DFT results

## SrMgF4 (strontium magnesium fluoride) in Cmc21, -2% biaxial strain in the (001) plane
PBE results
effective mass of electrons: 0.54 m0

## Ho2O2S (holmium oxysulfide) in P-3m1
LDA results
net spin moment: 1.6 μB/atom

## Nb4TiN5 in I4/mmm
MACE-MPA-0 (machine-learned potential) results
remark: without LO-TO splitting
highest Γ-point phonon frequency: 546 cm^-1

## MgCdZn2S4 in P3m1, +0.75% biaxial strain in the (0001) plane
r2SCAN results
out-of-plane strain normal to (0001): -0.543 %